DFT results

B3LYP predicts that Li₂Pb₂STeF₂ in P4mm, No. 99 (on the lattice of Ba2Li2STeF2) has a photon energy at which the absorption coefficient reaches 10 μm⁻¹ of 3.478 eV, a R(589 nm) of 19.99 %, a refractive index at 589 nm of 2.617, a k (589 nm) of 0.000, a refractive index at 193 nm of 1.393 and a k (193 nm) of 1.786.
GGA-PBEsol predicts that Cu₂SiSe₃ in Cc, No. 9 (+4.5% biaxial strain in the (100) plane) has a photon energy at which the absorption coefficient reaches 10 μm⁻¹ of 0.875 eV, a R(589 nm) of 32.12 %, a refractive index at 589 nm of 3.167, a k (589 nm) of 1.140, a refractive index at 193 nm of 2.077 and a k (193 nm) of 2.039.
HSE06 hybrid DFT gives zinc cyanamide in R3̄m, No. 166 a photon energy at which the absorption coefficient reaches 10 μm⁻¹ of 5.422 eV, a R(589 nm) of 13.16 %, a refractive index at 589 nm of 2.138, a k (589 nm) of 0.000, a refractive index at 193 nm of 2.490 and a k (193 nm) of 1.619.
r2SCAN meta-GGA gives strontium stannate in Imma, No. 74 (-2% biaxial strain in the (100) plane) a photon energy at which the absorption coefficient reaches 10 μm⁻¹ of 4.373 eV, a R(589 nm) of 10.98 %, a refractive index at 589 nm of 1.992, a k (589 nm) of 0.000, a refractive index at 193 nm of 2.274 and a k (193 nm) of 0.291.
GGA-PBEsol gives Bi₂Ca₂Sr₂Se in I4/mmm, No. 139 (at 2 GPa) a photon energy at which the absorption coefficient reaches 10 μm⁻¹ of 1.254 eV, a R(589 nm) of 42.87 %, a refractive index at 589 nm of 3.939, a k (589 nm) of 1.784, a refractive index at 193 nm of 0.919 and a k (193 nm) of 1.419.
HSE06 hybrid DFT predicts that AlLuLa₂O₆ in I4/m, No. 87 has a photon energy at which the absorption coefficient reaches 10 μm⁻¹ of 6.602 eV, a R(589 nm) of 11.58 %, a refractive index at 589 nm of 2.032, a k (589 nm) of 0.000, a refractive index at 193 nm of 2.663 and a k (193 nm) of 0.114.
HSE06 hybrid DFT predicts that Li₂MgSiS₄ in P1, No. 1 has a photon energy at which the absorption coefficient reaches 10 μm⁻¹ of 4.749 eV, a R(589 nm) of 13.92 %, a refractive index at 589 nm of 2.190, a k (589 nm) of 0.000, a refractive index at 193 nm of 2.874 and a k (193 nm) of 1.281.
HSE06 hybrid DFT predicts that Zn₂Cd₂Se₃Te in P3m1, No. 156 has a photon energy at which the absorption coefficient reaches 10 μm⁻¹ of 3.231 eV, a R(589 nm) of 21.76 %, a refractive index at 589 nm of 2.742, a k (589 nm) of 0.129, a refractive index at 193 nm of 2.126 and a k (193 nm) of 1.901.
revPBE0 predicts that Pb₃MgS₃Se in R3m, No. 160 (+1.5% biaxial strain in the (0001) plane) has a photon energy at which the absorption coefficient reaches 10 μm⁻¹ of 2.973 eV, a R(589 nm) of 31.28 %, a refractive index at 589 nm of 3.537, a k (589 nm) of 0.064, a refractive index at 193 nm of 1.162 and a k (193 nm) of 2.048.
GGA-PBEsol predicts that Ba2AgLiTe2F2 in P-4m2 (+6.75% shear strain between [001] and [100]) has a photon energy at which the absorption coefficient reaches 10 μm⁻¹ of 2.784 eV, a R(589 nm) of 24.30 %, a refractive index at 589 nm of 2.943, a k (589 nm) of 0.047, a refractive index at 193 nm of 1.271 and a k (193 nm) of 1.360.
r2SCAN meta-GGA gives K₄Te₃Se in Pm, No. 6 a photon energy at which the absorption coefficient reaches 10 μm⁻¹ of 1.837 eV, a R(589 nm) of 36.23 %, a refractive index at 589 nm of 2.934, a k (589 nm) of 1.711, a refractive index at 193 nm of 1.749 and a k (193 nm) of 1.696.
GGA-PBEsol predicts that coesite (SiO2) in C2/c (-1% biaxial strain in the (100) plane) has a photon energy at which the absorption coefficient reaches 10 μm⁻¹ of 7.478 eV, a R(589 nm) of 6.229 %, a refractive index at 589 nm of 1.665, a k (589 nm) of 0.000, a refractive index at 193 nm of 1.899 and a k (193 nm) of 0.003. Experimentally, unstrained SiO2 (coesite, C2/c) has a refractive index of 1.59 (at 589 nm, single listed index).
r2SCAN meta-GGA gives ZnInAsSe in R3m (+3% biaxial strain in the (0001) plane) a photon energy at which the absorption coefficient reaches 10 μm⁻¹ of 2.038 eV, a R(589 nm) of 29.75 %, a refractive index at 589 nm of 3.319, a k (589 nm) of 0.493, a refractive index at 193 nm of 1.769 and a k (193 nm) of 2.095.
HSE06 hybrid DFT gives RbCsO₈BrCl in R3m, No. 160 a photon energy at which the absorption coefficient reaches 10 μm⁻¹ of 7.442 eV, a R(589 nm) of 4.418 %, a refractive index at 589 nm of 1.532, a k (589 nm) of 0.000, a refractive index at 193 nm of 1.710 and a k (193 nm) of 0.006.
B3PW91 gives calcium hydride in Fm3̄m, No. 225 a photon energy at which the absorption coefficient reaches 10 μm⁻¹ of 4.831 eV, a R(589 nm) of 9.254 %, a refractive index at 589 nm of 1.874, a k (589 nm) of 0.000, a refractive index at 193 nm of 1.595 and a k (193 nm) of 1.481.
GGA-PBEsol predicts that Sn₂Al₂AgLiSe₈ in Imm2, No. 44 has a photon energy at which the absorption coefficient reaches 10 μm⁻¹ of 2.110 eV, a R(589 nm) of 29.58 %, a refractive index at 589 nm of 3.313, a k (589 nm) of 0.467, a refractive index at 193 nm of 1.615 and a k (193 nm) of 2.126.
LDA+U gives IrCo₃Ti₄As₄ in P4̄3m, No. 215 a photon energy at which the absorption coefficient reaches 10 μm⁻¹ of 1.953 eV, a R(589 nm) of 57.66 %, a refractive index at 589 nm of 7.082, a k (589 nm) of 1.262, a refractive index at 193 nm of 1.850 and a k (193 nm) of 2.611.
HSE06+D3(BJ) gives Al₃InSe₄ in P6₃mc, No. 186 a photon energy at which the absorption coefficient reaches 10 μm⁻¹ of 3.299 eV, a R(589 nm) of 21.67 %, a refractive index at 589 nm of 2.742, a k (589 nm) of 0.000, a refractive index at 193 nm of 2.251 and a k (193 nm) of 2.325.
r2SCANh gives MoCa₂SrN₄ in Pmn2₁, No. 31 a photon energy at which the absorption coefficient reaches 10 μm⁻¹ of 4.055 eV, a R(589 nm) of 16.67 %, a refractive index at 589 nm of 2.380, a k (589 nm) of 0.000, a refractive index at 193 nm of 2.253 and a k (193 nm) of 1.134.
HSE06 hybrid DFT gives HfZr₂S₂Se₄ in P3m1, No. 156 (+1.5% biaxial strain in the (0001) plane, other dimensions held) a photon energy at which the absorption coefficient reaches 10 μm⁻¹ of 2.152 eV, a R(589 nm) of 35.63 %, a refractive index at 589 nm of 3.920, a k (589 nm) of 0.390, a refractive index at 193 nm of 2.309 and a k (193 nm) of 1.945.
GGA-PBEsol gives HfAg₂TeO₆ in R3, No. 146 a photon energy at which the absorption coefficient reaches 10 μm⁻¹ of 2.205 eV, a R(589 nm) of 19.61 %, a refractive index at 589 nm of 2.514, a k (589 nm) of 0.401, a refractive index at 193 nm of 2.142 and a k (193 nm) of 0.736.
DD-RSH-CAM gives Mg2LaTaO6 in R-3 a photon energy at which the absorption coefficient reaches 10 μm⁻¹ of 7.176 eV, a R(589 nm) of 9.247 %, a refractive index at 589 nm of 1.874, a k (589 nm) of 0.000, a refractive index at 193 nm of 2.303 and a k (193 nm) of 0.000.
HSE06+D3 predicts that germane in I4̄3m, No. 217 has a photon energy at which the absorption coefficient reaches 10 μm⁻¹ of 7.709 eV, a R(589 nm) of 4.184 %, a refractive index at 589 nm of 1.514, a k (589 nm) of 0.000, a refractive index at 193 nm of 1.806 and a k (193 nm) of 0.000.
r2SCAN meta-GGA gives ZnCd₃S₄ in R3̄m, No. 166 (at 8 GPa) a photon energy at which the absorption coefficient reaches 10 μm⁻¹ of 3.261 eV, a R(589 nm) of 25.80 %, a refractive index at 589 nm of 3.064, a k (589 nm) of 0.010, a refractive index at 193 nm of 1.701 and a k (193 nm) of 2.265.